Q: What does r2SCAN+SOC give for a Ga_In center in MgZr₂In [P4/mmm, No. 123] (1 in 8) (remark: doubtful: it includes the strain energy of another functional's geometry)?
A: The substitution energy is -0.09 eV.

Q: What does GGA-PBEsol give for SmSF (100) [P4/nmm, No. 129] (9.6 Å film)?
A: The net moment is 1.67 μB/atom.

Task: estimate the HSE result for ScHf₆N₈ [Fm3̄m, No. 225].
Answer: density of states within about 0.4 eV of the Fermi level 0.131 states/eV per atom

Q: What does r²SCAN give for a neutral V_Pt center in MoRhPt [I4mm, No. 107] (27-atom cell, from the pure elements)?
A: The defect formation energy is 2.65 eV.